Task: estimate the TASK on r2SCAN+rVV10 geometries result for 2H-MoSe₂ (space group P63/mmc) with C replacing 2.08% of the Se atoms (6.7×10²⁰ cm⁻³) (periodically doped bulk layered solid, neutral dopants, cell held at the pristine r2SCAN+rVV10 size and shape, no spin-orbit interaction) (remark: not checked against measurements; other states lie between the host-like edges).
Answer: calculated dopant-induced band-gap change ΔEg between host-derived band edges 0.133 eV

Task: estimate the r2SCAN on r2SCAN+rVV10 geometries result for 2H-WS₂ (space group P63/mmc) with Ti replacing 4.17% of the W atoms (7.7×10²⁰ cm⁻³) (periodically doped bulk layered solid, neutral dopants, cell held at the pristine r2SCAN+rVV10 size and shape, no spin-orbit interaction) (remark: not checked against measurements; its carriers just fill a band of the ordered array, and might be free in a random alloy).
Answer: calculated dopant-induced band-gap change ΔEg between host-derived band edges -0.099 eV

Task: estimate the HSE06 on r2SCAN geometries result for InAlP2 (P-4m2) with S on 6.25% of the P sites (1.4×10²¹ cm⁻³) (ordered alloy, periodic array of neutral dopants, at the undoped r2SCAN lattice, no spin-orbit coupling) (remark: this method missed its lab check).
Answer: calculated dopant-induced band-gap change ΔEg between host-derived band edges -0.009 eV

Q: What does TASK on r2SCAN geometries give for diamond-structure Ge (Fd-3m) in which Zn replaces 1.56% of the atoms (N_Zn = 6.8×10²⁰ cm⁻³) (non-SOC calculation, ordered array of neutral impurities, host at its undoped r2SCAN lattice constants, conduction band edge defined at L) (remark: the same calculation in HSE06 missed its lab check; the band edge that is followed isn't the host's outermost in this method)?
A: The calculated dopant-induced band-gap change ΔEg between host-derived band edges is -0.122 eV.

Task: estimate the TASK on r2SCAN geometries result for germanium-doped GaSb (F-43m) with a dopant concentration of 5.5×10²⁰ atoms/cm³ (3.12% of the gallium replaced) (periodically repeated neutral impurity, at the pure host's r2SCAN+rVV10 lattice constants, SOC not included) (remark: the same calculation in HSE06 missed its lab check).
Answer: calculated dopant-induced band-gap change ΔEg between host-derived band edges -0.071 eV

Q: What does r2SCAN give for GaN in the P63mc structure containing 6.1×10²⁰ arsenic impurities per cubic centimeter on 1.39% of the nitrogen lattice positions (periodic charge-neutral doping, pristine r2SCAN lattice constants, SOC not included) (remark: the same calculation in HSE06 missed its lab check; other states lie between the host-like edges)?
A: The calculated dopant-induced band-gap change ΔEg between host-derived band edges is -0.018 eV.

Task: estimate the LAK on r2SCAN geometries result for β-Ga2O3 (C2/m) with Lu on 1.67% of the Ga sites (6.3×10²⁰ cm⁻³) (periodic array of neutral dopants, site beside 6 O, at the undoped r2SCAN lattice, no spin-orbit coupling) (remark: the same calculation in HSE06 missed its lab check).
Answer: calculated dopant-induced band-gap change ΔEg between host-derived band edges 0.064 eV

Task: estimate the HSE06 on r2SCAN geometries result for bromine-doped CdTe (F-43m) with a dopant concentration of 4.5×10²⁰ atoms/cm³ (3.12% of the tellurium replaced) (periodically repeated neutral impurity, at the pure host's r2SCAN+rVV10 lattice constants, SOC not included) (remark: this method missed its lab check).
Answer: calculated dopant-induced band-gap change ΔEg between host-derived band edges -0.086 eV

Task: estimate the TASK on r2SCAN geometries result for InSb (F-43m) with Be on 3.12% of the In sites (4.5×10²⁰ cm⁻³) (periodic array of neutral dopants, at the undoped r2SCAN+rVV10 lattice, no spin-orbit coupling) (remark: the same calculation in HSE06 missed its lab check).
Answer: calculated dopant-induced band-gap change ΔEg between host-derived band edges 0.033 eV

Task: estimate the TASK on r2SCAN geometries result for diamond-structure Ge (Fd-3m) in which Be replaces 1.56% of the atoms (N_Be = 6.8×10²⁰ cm⁻³) (non-SOC calculation, ordered array of neutral impurities, host at its undoped r2SCAN lattice constants, conduction band edge defined at L) (remark: the same calculation in HSE06 missed its lab check; the band edge that is followed isn't the host's outermost in this method).
Answer: calculated dopant-induced band-gap change ΔEg between host-derived band edges -0.048 eV

Q: What does TASK on r2SCAN geometries give for InN in the P63mc structure containing 8.9×10²⁰ selenium impurities per cubic centimeter on 2.78% of the nitrogen lattice positions (periodic charge-neutral doping, pristine r2SCAN lattice constants, SOC not included) (remark: the same calculation in HSE06 missed its lab check)?
A: The calculated dopant-induced band-gap change ΔEg between host-derived band edges is -0.002 eV.

Q: What does TASK on r2SCAN geometries give for beryllium-doped AlAs (F-43m) with a dopant concentration of 6.8×10²⁰ atoms/cm³ (3.12% of the aluminum replaced) (periodic charge-neutral doping, pristine r2SCAN lattice constants, SOC not included) (remark: the same calculation in HSE06 missed its lab check)?
A: The calculated dopant-induced band-gap change ΔEg between host-derived band edges is -0.022 eV.